Q: What does PBEsol give for Sc5AsO4 [Immm]?
A: The lowest optical-branch frequency at the BZ center (negative for an imaginary mode) is -83.41 cm-1.

Task: estimate the LDA result for beta-acetonitrile (C2H3N) (+4.5% strain along [010], no Poisson relaxation).
Answer: theoretical band-gap energy 6.4 eV